Compound, Space group, Case, Method, Computed band gap [eV]
Ni1 Pd1 Pt2 Zr4, Pm, -0.8% biaxial strain in the (001) plane, HSE06 hybrid DFT, 0.00
Ba2 Bi2 O5, Ima2, -3% biaxial strain in the (001) plane, HSE06 hybrid DFT, 2.37
Pb3 Ti2, Fdd2, -, DFT-LDA, 0.00
Bi1 Hg1 Sb1, C2/m, -, DFT (PBEsol), 0.00
C22H18O2, P-1, at 1 GPa, non-SCC DFTB+LJ (tight binding), 3.22
C3 N3 Ta2 W4, P3m1, -, DFT-LDA, 0.00
Ge1 Sc6 Se4 Sn1, C2/m, -, HSE06 hybrid DFT, 0.00
Br4 Cs1 F2 K1 V1, I-4m2, on the lattice of CsRbVF2Br4, MS2, 1.57